DFT results

[DFT (LDA)] Pd₄W (space group I4/m, No. 87), (001) slab, 5.7-Å-thick slab (remark: doubtful: it includes the strain energy of another functional's geometry): surface energy γ = 2.64 J m⁻²
[DFT-PBEsol] MoV (space group Fd-3m, No. 227), (001) slab, 10.6-Å-thick slab: surface energy γ = 3.49 J m⁻²